formula	space group	system	theory	remark	Q at fixed vacancy concentration [eV]
cubic C1 Hf1	Fm-3m	vacancy-assisted Ti migration, occupying the Hf lattice site, associated with a missing Hf atom	PBEsol on r2SCAN geometries	the same calculation in r2SCAN missed its lab check; a lower path may be missing	5.14